With r2SCAN+U, we obtain for BaMnIrO₆ [P312] an rms displacement of O along c at 298 K of 0.102 Å and an rms vibrational amplitude of oxygen in a direction perpendicular to c at 298 K of 0.091 Å. Calculations on GeSiSe₃ [C2/m] with r2SCAN+rVV10 yield an rms displacement of Se along the a axis at 298 K of 0.122 Å, a √⟨u_b²⟩ of Se at 298 K of 0.112 Å and an rms displacement of Se along c at 298 K of 0.140 Å. With DFT-r2SCAN, we obtain for SrMnN₂ [P2₁/c] an rms displacement of Sr along the a axis at 298 K of 0.098 Å, a √⟨u_b²⟩ of Sr at 298 K of 0.099 Å, an rms displacement of Sr along c at 298 K of 0.104 Å, an rms displacement of Mn along the a axis at 298 K of 0.082 Å, a √⟨u_b²⟩ of Mn at 298 K of 0.084 Å and an rms displacement of Mn along c at 298 K of 0.088 Å. Calculations on CaNi₄B [P6/mmm] with DFT-r2SCAN yield an rms displacement of Ca along c at 298 K of 0.086 Å, an rms vibrational amplitude of calcium in a direction perpendicular to c at 298 K of 0.088 Å, an rms displacement of Ni along c at 298 K of 0.073 Å, an rms vibrational amplitude of nickel in a direction perpendicular to c at 298 K of 0.089 Å, an rms displacement of B along c at 298 K of 0.072 Å and an rms vibrational amplitude of boron in a direction perpendicular to c at 298 K of 0.081 Å. Calculations on CaLu₂O₄ [Cmcm] with DFT-r2SCAN yield an rms displacement of O along the a axis at 298 K of 0.075 Å, a √⟨u_b²⟩ of O at 298 K of 0.075 Å and an rms displacement of O along c at 298 K of 0.082 Å. With DFT-r2SCAN, we obtain for La3Ga5SiO14 [P3] an rms displacement of La along c at 298 K of 0.081 Å, an rms vibrational amplitude of lanthanum in a direction perpendicular to c at 298 K of 0.084 Å, an rms displacement of Ga along c at 298 K of 0.076 Å, an rms vibrational amplitude of gallium in a direction perpendicular to c at 298 K of 0.089 Å, an rms displacement of Si along c at 298 K of 0.068 Å and an rms vibrational amplitude of silicon in a direction perpendicular to c at 298 K of 0.084 Å. Calculations on CuAlTiS₄ [Imma] with DFT-r2SCAN yield an rms displacement of Cu along the a axis at 298 K of 0.097 Å, a √⟨u_b²⟩ of Cu at 298 K of 0.098 Å, an rms displacement of Cu along c at 298 K of 0.098 Å, an rms displacement of Al along the a axis at 298 K of 0.090 Å, a √⟨u_b²⟩ of Al at 298 K of 0.085 Å and an rms displacement of Al along c at 298 K of 0.105 Å. With DFT-r2SCAN, we obtain for BZT (Ba₃ZnTa₂O₉) an rms displacement of O along c at 298 K of 0.084 Å and an rms vibrational amplitude of oxygen in a direction perpendicular to c at 298 K of 0.084 Å. With DFT-r2SCAN, we obtain for Dy2OS2 [P21/c] an rms displacement of S along the a axis at 298 K of 0.084 Å, a √⟨u_b²⟩ of S at 298 K of 0.082 Å and an rms displacement of S along c at 298 K of 0.084 Å. Calculations on Ba₃Mg₂Sb₄ [C2/m] with r2SCAN+rVV10 yield an rms displacement of Ba along the a axis at 298 K of 0.114 Å, a √⟨u_b²⟩ of Ba at 298 K of 0.111 Å, an rms displacement of Ba along c at 298 K of 0.119 Å, an rms displacement of Mg along the a axis at 298 K of 0.116 Å, a √⟨u_b²⟩ of Mg at 298 K of 0.113 Å and an rms displacement of Mg along c at 298 K of 0.118 Å. Calculations on AlPTe₄ [P4̄2c] with r2SCAN+rVV10 yield an rms displacement of Al along c at 298 K of 0.142 Å, an rms vibrational amplitude of aluminum in a direction perpendicular to c at 298 K of 0.141 Å, an rms displacement of P along c at 298 K of 0.130 Å, an rms vibrational amplitude of phosphorus in a direction perpendicular to c at 298 K of 0.143 Å, an rms displacement of Te along c at 298 K of 0.146 Å and an rms vibrational amplitude of tellurium in a direction perpendicular to c at 298 K of 0.152 Å. With r2SCAN+rVV10, we obtain for CsLiCl2 [C2/c] an rms displacement of Cl along the a axis at 298 K of 0.170 Å, a √⟨u_b²⟩ of Cl at 298 K of 0.185 Å and an rms displacement of Cl along c at 298 K of 0.154 Å. Calculations on BaTb2O4 [Pnma] with DFT-r2SCAN yield an rms displacement of O along the a axis at 298 K of 0.085 Å, a √⟨u_b²⟩ of O at 298 K of 0.076 Å and an rms displacement of O along c at 298 K of 0.084 Å. With DFT-r2SCAN, we obtain for ZrFe₆Ge₆ [P6/mmm] an rms displacement of Zr along c at 298 K of 0.067 Å, an rms vibrational amplitude of zirconium in a direction perpendicular to c at 298 K of 0.064 Å, an rms displacement of Fe along c at 298 K of 0.063 Å, an rms vibrational amplitude of iron in a direction perpendicular to c at 298 K of 0.065 Å, an rms displacement of Ge along c at 298 K of 0.061 Å and an rms vibrational amplitude of germanium in a direction perpendicular to c at 298 K of 0.077 Å. With r2SCAN+rVV10, we obtain for CuAuAl₂Te₄ [I4̄] an rms displacement of Te along c at 298 K of 0.112 Å and an rms vibrational amplitude of tellurium in a direction perpendicular to c at 298 K of 0.109 Å. Calculations on α-BiNbO₄ with DFT-r2SCAN yield an rms displacement of O along the a axis at 298 K of 0.094 Å, a √⟨u_b²⟩ of O at 298 K of 0.096 Å and an rms displacement of O along c at 298 K of 0.110 Å.